MgTaRu2 [Fm-3m], (110) surface, 4.4 Å film; DFT (PBEsol); density of states N(E) averaged over approximately E$_F$ ± 0.2 eV 1.378 states/eV per atom
MgLaNiAl [Cmc21], (110) surface, 7.9 Å film; r2SCAN+rVV10; density of states N(E) averaged over approximately E$_F$ ± 0.2 eV 0.696 states/eV per atom
WMoS2Te2 [P-3m1], neutral Te interstitial, 48-atom cell, from the pure elements; HSE06 hybrid DFT (remark: doubtful: it includes the strain energy of another functional's geometry); formation energy 2.67 eV
SrCa2LaIr [P2/m], Pt substituting for Ir, 1 in 6; r2SCAN meta-GGA; a-axis lattice constant 5.537 angstrom; cell parameter along the b axis 5.804 angstrom; c-axis lattice parameter 5.801 angstrom; average nearest-neighbor distance at the 6-coordinate dopant site 2.905 angstrom; atomic volume change ΔΩ/Ω$_0$ 0.671 %
(0 0 1)-oriented PbAgAsS$_3$ surface [P2$_1$/c, no. 14], 7.3 Å film; HSE06 hybrid DFT; calculated minimum direct energy gap 2.204 eV
ScHfPt4Si2 [Amm2], neutral Hf vacancy, 32-atom cell; HSE06 hybrid DFT; density of states N(E) averaged over approximately E$_F$ ± 0.4 eV 0.243 states/eV per atom
(0 0 1)-oriented PtY$_2$ surface [Pnma, no. 62], 4.4 Å film; r2SCAN meta-GGA; density of states N(E) averaged over approximately E$_F$ ± 0.4 eV 0.733 states/eV per atom
Y4SeS2 [R-3m], (10-11) surface, 13.3 Å film; r2SCAN meta-GGA; calculated band gap E$_g$ 0.00 eV
(0 0 1)-oriented CuNi surface [C2/m, no. 12], 8.5 Å film; r2SCAN meta-GGA (remark: doubtful: it includes the strain energy of another functional's geometry); specific surface energy 2.02 J/m²
In6AlP6As [P1], Si substituting for P (site 4 of 6), 1 in 12; HSE06 hybrid DFT; calculated largest gap near E$_F$ 1.272 eV; calculated E$_{LUMO}$ − E$_{HOMO}$ 0.000 eV
TaI$_3$Br [C2/m, no. 12]; HSE06+D3; calculated band gap E$_g$ 1.05 eV
RhNa$_2$F$_6$ [P$\bar{3}$1m, no. 162]; HSE06 hybrid DFT; calculated E$_{LUMO}$ − E$_{HOMO}$ 2.143 eV; maximum site-projected spin moment 0.797 μB
(10$\bar{1}$0)-oriented Al$_6$Cu$_2$Ru surface [P$\bar{3}$m1, no. 164], 10.5 Å film; r2SCAN meta-GGA; average nearest-neighbor distance ⟨d$_{NN}$⟩ 2.449 angstrom; film thickness t from the outermost nuclear positions 9.178 angstrom; minimum distance between any two atoms 2.398 angstrom
Ga$_5$In$_4$Zn [P1, no. 1], cadmium replacing gallium (CdGa) (site 1 of 5), 1 in 15; DFT (PBEsol); a-axis lattice constant 5.740 angstrom; cell parameter along the b axis 6.541 angstrom; c-axis lattice parameter 6.860 angstrom; average nearest-neighbor distance at the 10-coordinate dopant site 2.916 angstrom; atomic volume change ΔΩ/Ω$_0$ 1.108 %
Bi$_4$MgO$_8$ [P$\bar{1}$, no. 2], fluorine replacing oxygen (FO) (next to 3 Bi), 1 in 16; r2SCAN meta-GGA; a-axis lattice constant 6.292 angstrom; cell parameter along the b axis 6.300 angstrom; c-axis lattice parameter 6.465 angstrom; average nearest-neighbor distance at the 3-coordinate dopant site 2.448 angstrom; atomic volume change ΔΩ/Ω$_0$ 0.834 %
CuScOS [P4/nmm, no. 129]; HSE06 hybrid DFT; calculated minimum direct energy gap 2.791 eV
(1 1 0)-oriented Hf$_3$Ba$_2$O$_8$ surface [C2/m, no. 12], 17.1 Å film; r2SCAN meta-GGA; specific surface energy 0.96 J/m²
NbTi$_5$Sb$_2$ [P$\bar{4}$m2, no. 115]; r2SCAN-L; density of states N(E) averaged over approximately E$_F$ ± 0.4 eV 1.383 states/eV per atom
Bi2SbSe3 [P-3m1], neutral Bi vacancy (site 1 of 2), 36-atom cell, from the pure elements; PET-MAD-S 1.6+D3(BJ) (machine-learned potential); formation energy 2.10 eV
ZrTi3N4 [I4/mmm], (100) surface, 10.8 Å film; HSE06 hybrid DFT; calculated band gap E$_g$ 0.00 eV
NaLiZnO2 [C2/m], (100) surface, 21.1 Å film; DFT (PBEsol); valence band maximum below the vacuum level 4.10 eV
Bi$_2$CaO$_4$ [R$\bar{3}$m, no. 166], two-dimensional structure, 1 layer; DFT-LDA (remark: doubtful); hole conductivity effective mass (directional harmonic mean) 2.468 m₀
CdAl2S3Se [P1], neutral S-on-Se antisite, 35-atom cell, from the pure elements; N12 (remark: doubtful: it includes the strain energy of another functional's geometry); formation energy -0.28 eV
(0 1 0)-oriented Ga$_2$In$_2$P$_3$As surface [Cm, no. 8], 4.0 Å film; HSE06 hybrid DFT; calculated minimum direct energy gap 2.664 eV